First-principles data

With PBEsol0, we obtain for InGa4BAs6 in Pm (remark: doubtful: it includes the strain energy of another functional's geometry) an energy of mixing from In5BAs6 and Ga5BAs6 in the Pm structure of 11.46 meV/atom.